Within r2SCAN+rVV10, bis(ethylcyclopentadienyl)ruthenium adsorbed on a full inhibitor layer of acetylacetone (enol) (bound by Hacac → C5H7O2* + ½ H2; 3.4 per nm²), less one molecule per cell, on clean TiN(100) (1.78 nm² surface unit cell) (remark: its electronic state is in doubt) is found to have a shortest distance from the molecule's Ru to an inhibitor's H of 3.08 Å, a height of the precursor's Ru above the undisturbed layer's top heavy atom of 3.3 Å and a net Bader charge of the adsorbed molecule of 0.01 e.